Computed values

Hf2SnSe4Te2 in C2/m, #12 was studied in HSE06+D3(BJ) (remark: doubtful: it includes the strain energy of another functional's geometry), where its energy of mixing from Hf3Se4Te2 and Sn3Se4Te2 in the C2/m structure equals 59.91 meV/atom.
HfSn2Se4Te2 in C2/m, #12 was studied in DFT (LDA) (remark: doubtful: it includes the strain energy of another functional's geometry), where its energy of mixing from Hf3Se4Te2 and Sn3Se4Te2 in the C2/m structure equals -4.212 meV/atom.